DFT results

Task: estimate the r2SCAN result for a neutral carbon vacancy (VC) in LiScC$_{2}$O$_{6}$ [R$\bar{3}$] (30-atom cell).
Answer: M$_{tot}$ per cell 2 Bohr magnetons and largest single-site spin moment (m$_{max}$) 0.677 Bohr magnetons

Q: What does r2SCAN give for a phosphorus-for-oxygen substitution (PO) in RaB$_{2}$SnO$_{6}$ [R$\bar{3}$] (1 in 18) (remark: doubtful: the cell isn't fully relaxed)?
A: The M$_{tot}$ per cell is 1 Bohr magnetons and the largest single-site spin moment (m$_{max}$) is 0.317 Bohr magnetons.

Task: estimate the HISS result for a neutral iridium-on-cobalt antisite (IrCo) (next to 12 Co) in IrCo$_{7}$ [Fm$\bar{3}$m] (32-atom cell) (remark: doubtful).
Answer: M$_{tot}$ per cell 60.85 Bohr magnetons

Task: estimate the SCAN+rVV10 result for a substitutional tellurium atom (TeI) (site 2 of 2) in I [Cmcm] (1 in 32).
Answer: M$_{tot}$ per cell 0.999 Bohr magnetons and largest single-site spin moment (m$_{max}$) 0.370 Bohr magnetons